At the PBE level, the (010) facet of Ge2SiN4 (P21/m) (6.1 Å film) (remark: doubtful: it includes the strain energy of another functional's geometry) shows a surface formation energy of 2.08 J/m^2.
According to rigid-ion Morse (force field), the (001) facet of ordered Sn0.5Ge0.5O2 (P-421m) (12.2 Å film) has a surface formation energy of 2.82 J/m^2.
Experiment gives TiO2 (brookite, Pbca) a mean surface energy of 1 J/m² (calorimetry). At the rigid-ion Morse (force field) level, the (010) facet of brookite titanium dioxide (Pbca) (9.3 Å film) shows a surface formation energy of 2.01 J/m^2.
According to vdW-DF-cx, the (010) facet of ordered Sc0.5In0.5N (C2/m) (4.8 Å film) (remark: doubtful: it includes the strain energy of another functional's geometry) has a surface formation energy of 2.59 J/m^2.
At the PBEsol level, the (10-11) facet of hcp yttrium (P63/mmc) (13.6 Å film) shows a surface formation energy of 1.08 J/m^2.
According to PET-OMat-S (machine-learned potential), the (110) facet of RuGe (Pm-3m) (8.6 Å film) has a surface formation energy of 1.19 J/m^2.
According to PET-MAD-S 1.6 (machine-learned potential), the (010) facet of Cd3SSeTe (Imm2) (8.9 Å film) has a surface formation energy of 0.33 J/m^2.
At the r2SCAN level, the (110) facet of zinc-blende iron mononitride (F-43m) (4.4 Å film) (remark: doubtful) shows a surface formation energy of 1.88 J/m^2.
At the PET-OMat-S (machine-learned potential) level, the (010) facet of ordered Sc0.5Al0.5N (Pmmn) (10.9 Å film) shows a surface formation energy of 0.98 J/m^2.
At the r2SCAN level, the (100) facet of Si3C (Pmn21) (6.7 Å film) (remark: doubtful: it includes the strain energy of another functional's geometry) shows a surface formation energy of 1.44 J/m^2.
At the r2SCAN level, the (10-10) surface of ZrVC2 (R-3m) (4.5 Å film) (remark: doubtful: it includes the strain energy of another functional's geometry) shows a surface formation energy of 3.57 J/m^2.
Experiment gives Y2O3 (cubic, Ia-3) a mean surface energy of 1.66 J/m² (surface enthalpy). At the MACE-MPA-0 (machine-learned potential) level, the (0001) facet of yttrium oxide (R-3c) (5.1 Å film) shows a surface formation energy of 1.33 J/m^2.